Computed values

PBEsol run on tetragonal V4Mo3Co intermetallic (P4/mmm, no. 123) finished: reflectivity at 589 nm = 63.13 %, index of refraction n for 193 nm light = 0.710
r²SCAN run on orthorhombic MnPt2Ni3 intermetallic (Pmmm, no. 47), under 4 GPa finished: reflectivity at 589 nm = 64.84 %, index of refraction n for 589 nm light = 2.819, imaginary part of the refractive index at 589 nm = 4.181, index of refraction n for 193 nm light = 1.232, imaginary part of the refractive index at 193 nm = 1.797
r²SCAN-L run on CrB-type NbB finished: reflectivity at 589 nm = 52.22 %, index of refraction n for 589 nm light = 3.167, imaginary part of the refractive index at 589 nm = 3.025, index of refraction n for 193 nm light = 1.943, imaginary part of the refractive index at 193 nm = 2.464
WC run on TaRu (P4/mmm), +0.5% biaxial strain in the (100) plane finished: reflectivity at 589 nm = 52.91 %, index of refraction n for 589 nm light = 4.364, imaginary part of the refractive index at 589 nm = 2.881, index of refraction n for 193 nm light = 1.190, imaginary part of the refractive index at 193 nm = 3.126
PBEsol run on trigonal YLuN2 (yttrium lutetium nitride) (P-3m1, no. 164) finished: reflectivity at 589 nm = 28.85 %, index of refraction n for 589 nm light = 2.876, index of refraction n for 193 nm light = 2.434, imaginary part of the refractive index at 193 nm = 1.193
TASK run on trigonal W2Si (tungsten silicide) (P-31m, no. 162) finished: reflectivity at 589 nm = 47.61 %, index of refraction n for 589 nm light = 4.130, imaginary part of the refractive index at 589 nm = 2.283, index of refraction n for 193 nm light = 1.694, imaginary part of the refractive index at 193 nm = 2.594
r²SCAN run on tetragonal Sc5IrIn4 intermetallic (P4/mmm, no. 123), under biaxial strain of +1% in the (001) plane finished: reflectivity at 589 nm = 51.49 %, index of refraction n for 589 nm light = 3.205, index of refraction n for 193 nm light = 0.826, imaginary part of the refractive index at 193 nm = 2.354
TPSS run on Hg2Cd2S3Te (P4mm) finished: reflectivity at 589 nm = 31.17 %, index of refraction n for 589 nm light = 3.097, imaginary part of the refractive index at 589 nm = 1.101, index of refraction n for 193 nm light = 1.591, imaginary part of the refractive index at 193 nm = 1.610
PBEsol run on hexagonal HfTiP (hafnium titanium phosphide) (P-62m, no. 189), uniaxial strain ε = -0.5% along [11-20] finished: reflectivity at 589 nm = 59.12 %, index of refraction n for 589 nm light = 2.796, imaginary part of the refractive index at 589 nm = 3.599, index of refraction n for 193 nm light = 2.142, imaginary part of the refractive index at 193 nm = 2.108
WC run on Nb3MoRu2 (P4/mmm), -0.75% uniaxial strain along [001] finished: reflectivity at 589 nm = 65.77 %, index of refraction n for 589 nm light = 4.132, imaginary part of the refractive index at 589 nm = 4.684, index of refraction n for 193 nm light = 0.860, imaginary part of the refractive index at 193 nm = 3.012
r²SCAN run on tetragonal GeSe (I4/mmm, no. 139) finished: reflectivity at 589 nm = 71.28 %, imaginary part of the refractive index at 589 nm = 5.880, index of refraction n for 193 nm light = 0.718, imaginary part of the refractive index at 193 nm = 1.339; vs observed: GeSe (Pnma): refractive index = 4.25 (at 589 nm)
PBEsol run on tetragonal MnPt6In intermetallic (P4/mmm, no. 123) finished: reflectivity at 589 nm = 62.49 %, index of refraction n for 589 nm light = 3.874, imaginary part of the refractive index at 589 nm = 4.191, index of refraction n for 193 nm light = 1.797, imaginary part of the refractive index at 193 nm = 1.729
GW (G0W0@PBEsol) run on orthorhombic GaNbF8 (gallium niobium fluoride) (Amm2, no. 38), lattice parameters set to InNbF8 values finished: reflectivity at 589 nm = 4.098 %, index of refraction n for 589 nm light = 1.508, imaginary part of the refractive index at 589 nm = 0.000, index of refraction n for 193 nm light = 1.612, imaginary part of the refractive index at 193 nm = 0.000
PBEsol run on In2GaSb3 (C2/m) finished: reflectivity at 589 nm = 78.70 %, index of refraction n for 589 nm light = 2.735, imaginary part of the refractive index at 589 nm = 6.117, index of refraction n for 193 nm light = 0.507, imaginary part of the refractive index at 193 nm = 2.222
r²SCAN run on tetragonal YPd5Se (yttrium palladium selenide) (P4/mmm, no. 123) finished: reflectivity at 589 nm = 51.31 %, index of refraction n for 589 nm light = 2.889, imaginary part of the refractive index at 589 nm = 2.934, index of refraction n for 193 nm light = 1.235, imaginary part of the refractive index at 193 nm = 1.739
HSE06+BSE run on cubic TlYbF3 (thallium ytterbium fluoride) (Pm-3m, no. 221) finished: reflectivity at 589 nm = 9.948 %, index of refraction n for 589 nm light = 1.921